Compound; Space group; System; Functional; CBM depth below vacuum [eV]
InCu₂LaO₄(11-20) slab; P-3m1, no. 164; 5.4 Å thick layer; HSE06; 3.1
InBaLiCl₆(11-20) slab; P312, no. 149; 13.1 Å thick layer; BEEF-vdW; 4.4
ordered InP₀.₇₅Sb₀.₂₅(11-20) slab; R3m, no. 160; 6.4 Å thick layer; LDA; 4.7
AuCaSb; -; (10-10)-oriented film, ≈8 Å thick, Au → Ag substitution at the outermost Au sites; HSE06; 3.7
ZnCa₂O₃(001) slab; Immm, no. 71; 14.5 Å thick layer; r²SCAN; 1.1
Ba2ZnNAs; P21/m; (010) surface, 6.2 Å film; BEEF-vdW; 3.1
TbTaO4; C2/c; (010) surface, 10.9 Å film; GGA-PBEsol; 5.1
ordered Ga₀.₈Al₀.₂As(100) slab; Imm2, no. 44; 4.0 Å thick layer; optB88-vdW; 3.6
BaCaTe4; P4/nbm; (100) surface, 13.8 Å film; r2SCAN+D3(BJ)-ATM; 3.6
MgCdTe2; Pmc21; (110) surface, 15.8 Å film; HSE12s; 3.5
PdKH(100) slab; Cmcm, no. 63; 8.2 Å thick layer; HISS+SOC; 2.4
LaFAt₂; R3m, no. 160; two-dimensional crystal, 1L; TM; 3.5
Gd₂O₃; -; (11-20)-oriented film, thickness ≈ 7 Å; HSE06; 1.3
GaInNAs(11-20) slab; P3m1, no. 156; 7.5 Å thick layer; WC; 4.5
Sn₃Se₃S; P2₁/m, no. 11; two-dimensional crystal, 1L; HISS; 4.4
TiCaF₆; -; (001)-oriented film, thickness ≈ 8 Å; TASK; 4.1